First-principles data

rhombohedral CaGa$_{2}$As$_{2}$ (20-25) on cubic germanium (111) was studied in r2SCAN+rVV10 with HSE06 band edges, where its valence offset (film less substrate) equals 0.536 eV and its conduction offset (film less substrate) equals 0.268 eV.
monoclinic arsenic triselenide (010) on chalcopyrite magnesium germanium arsenide (001) was studied in r2SCAN+rVV10 with HSE06 band edges, where its valence offset (film less substrate) equals -0.132 eV and its conduction offset (film less substrate) equals 0.319 eV.
Within r2SCAN+rVV10 with HSE06 band edges, orthorhombic strontium zirconate (010) on cubic indium phosphide (100), lattice match 2 is found to have a valence offset (film less substrate) of -2.05 eV and a conduction offset (film less substrate) of 1.87 eV.
Within r2SCAN+rVV10 with HSE06 band edges, cubic barium oxide (100) on monoclinic lanthanum tantalate (100) is found to have a valence offset (film less substrate) of 1.59 eV and a conduction offset (film less substrate) of -0.182 eV.
Within r2SCAN+rVV10 with HSE06 band edges, half-Heusler lithium zinc nitride (110) on cubic antiperovskite Ca$_{3}$PN (110) is found to have a valence offset (film less substrate) of 0.874 eV and a conduction offset (film less substrate) of 1.15 eV.
P21/m Bi2In4S9(001) on F-43m ZnS(100), fit 2 was studied in r2SCAN+rVV10 with HSE06 band edges, where its valence offset (film less substrate) equals -0.591 eV and its conduction offset (film less substrate) equals -1.69 eV.
Within r2SCAN+rVV10 with HSE06 band edges, orthorhombic Sr$_{3}$Sn$_{2}$O$_{7}$ (100) on tetragonal zinc germanium arsenide (100) is found to have a valence offset (film less substrate) of -3.12 eV and a conduction offset (film less substrate) of -0.0147 eV.
Within r2SCAN+rVV10 with HSE06 band edges, trigonal silicon nitride (10-10) on hexagonal silver cobalt oxide (0001), lattice match 2 is found to have a valence offset (film less substrate) of -0.0574 eV and a conduction offset (film less substrate) of 3.29 eV.
rhombohedral antimony telluride (0001) on cubic silicon (100), lattice match 4 was studied in r2SCAN+rVV10 with HSE06 band edges, where its valence offset (film less substrate) equals 0.242 eV and its conduction offset (film less substrate) equals -0.662 eV.
cubic barium telluride (100) on half-Heusler LiAlSi (110) was studied in r2SCAN+rVV10 with HSE06 band edges, where its valence offset (film less substrate) equals -1.35 eV and its conduction offset (film less substrate) equals 0.228 eV.
Within r2SCAN+rVV10 with HSE06 band edges, cubic iron monosilicide (110) on orthorhombic rubidium trisulfide (100) is found to have a valence offset (film less substrate) of 0.268 eV and a conduction offset (film less substrate) of -0.671 eV.
I-4 ZnGa2Te4(001) on I-42m Cu2CdSiTe4(001), fit 2 was studied in r2SCAN+rVV10 with HSE06 band edges, where its valence offset (film less substrate) equals 0.0799 eV and its conduction offset (film less substrate) equals 0.479 eV.
Within r2SCAN+rVV10 with HSE06 band edges, orthorhombic Sr$_{3}$As$_{4}$ (110) on monoclinic gallium oxide (100) is found to have a valence offset (film less substrate) of 3.65 eV and a conduction offset (film less substrate) of 0.609 eV.
Within r2SCAN+rVV10 with HSE06 band edges, cubic calcium sulfide (100) on tetragonal Sr$_{3}$Ti$_{2}$O$_{7}$ (001) is found to have a valence offset (film less substrate) of 1.49 eV and a conduction offset (film less substrate) of 1.43 eV.
Fm-3m BaO(100) on R-3m RbLaO2(10-14) was studied in r2SCAN+rVV10 with HSE06 band edges, where its valence offset (film less substrate) equals 0.614 eV and its conduction offset (film less substrate) equals -0.905 eV.
Ruddlesden-Popper Ca$_{3}$Ti$_{2}$O$_{7}$ (100) on hexagonal lead iodide (0001) [4H polytype] was studied in r2SCAN+rVV10 with HSE06 band edges, where its valence offset (film less substrate) equals 1.06 eV and its conduction offset (film less substrate) equals 2.89 eV.
Within r2SCAN+rVV10 with HSE06 band edges, Fdd2 PtF4(100) on P63/mmc MoSe2(0001), fit 2 is found to have a valence offset (film less substrate) of -2.07 eV and a conduction offset (film less substrate) of -0.172 eV.
cubic aluminum antimonide (110) on tetragonal lead titanate (210) was studied in r2SCAN+rVV10 with HSE06 band edges, where its valence offset (film less substrate) equals 2.26 eV and its conduction offset (film less substrate) equals 0.953 eV.
orthorhombic strontium bismuth tantalate (110) on tetragonal copper gallium diselenide (101) was studied in r2SCAN+rVV10 with HSE06 band edges, where its valence offset (film less substrate) equals -2.00 eV and its conduction offset (film less substrate) equals 0.375 eV.
stannite Cu$_{2}$CdGeTe$_{4}$ (001) on orthorhombic scandium(III) sulfide (001) was studied in r2SCAN+rVV10 with HSE06 band edges, where its valence offset (film less substrate) equals 1.08 eV and its conduction offset (film less substrate) equals -0.327 eV.
Within r2SCAN+rVV10 with HSE06 band edges, rhombohedral GST124 (0001) on monoclinic ScAl$_{3}$N$_{4}$ (010) [wurtzite (11-20)] is found to have a valence offset (film less substrate) of 1.40 eV and a conduction offset (film less substrate) of -3.42 eV.
R-3m NaN3(01-12) on Pnma CaSnO3(010) was studied in r2SCAN+rVV10 with HSE06 band edges, where its valence offset (film less substrate) equals 0.545 eV and its conduction offset (film less substrate) equals 1.57 eV.
P-4m2 AlInP2(100) [zincblende (110)] on Pm-3m BaSnO3(110) was studied in r2SCAN+rVV10 with HSE06 band edges, where its valence offset (film less substrate) equals 2.86 eV and its conduction offset (film less substrate) equals 2.46 eV.
rhombohedral RbYS$_{2}$ (10-14) on cubic barium stannate (110) was studied in r2SCAN+rVV10 with HSE06 band edges, where its valence offset (film less substrate) equals 2.23 eV and its conduction offset (film less substrate) equals 2.87 eV.
Within r2SCAN+rVV10 with HSE06 band edges, P-3m1 CaCd2Sb2(10-11) on P42/mnm SnO2(101), fit 2 is found to have a valence offset (film less substrate) of 3.05 eV and a conduction offset (film less substrate) of 0.775 eV.
Within r2SCAN+rVV10 with HSE06 band edges, I4122 CdAs2(110) on P42/mnm SnO2(101) is found to have a valence offset (film less substrate) of 2.93 eV and a conduction offset (film less substrate) of 0.987 eV.
Within r2SCAN+rVV10 with HSE06 band edges, Immm Na2PtO2(011) on P42/mnm SnO2(110), fit 4 is found to have a valence offset (film less substrate) of 2.65 eV and a conduction offset (film less substrate) of 2.99 eV.
cubic aluminum arsenide (110) on trirutile magnesium bismuthate (110) was studied in r2SCAN+rVV10 with HSE06 band edges, where its valence offset (film less substrate) equals 1.56 eV and its conduction offset (film less substrate) equals 2.48 eV.
Within r2SCAN+rVV10 with HSE06 band edges, Pnma MoO3(100) on Cmcm NaAlF4(010) is found to have a valence offset (film less substrate) of -0.0242 eV and a conduction offset (film less substrate) of -6.11 eV.
Within r2SCAN+rVV10 with HSE06 band edges, half-Heusler LiAlSi (110) on tetragonal copper indium diselenide (110) is found to have a valence offset (film less substrate) of 0.993 eV and a conduction offset (film less substrate) of 0.715 eV.
Fm-3m ZrO2(110) on P3221 SiO2(10-10) was studied in r2SCAN+rVV10 with HSE06 band edges, where its valence offset (film less substrate) equals 0.404 eV and its conduction offset (film less substrate) equals -2.46 eV.
Within r2SCAN+rVV10 with HSE06 band edges, P-3m1 SrZn2As2(10-11) on R-3m Sr3P2O8(01-15) is found to have a valence offset (film less substrate) of 4.47 eV and a conduction offset (film less substrate) of -1.97 eV.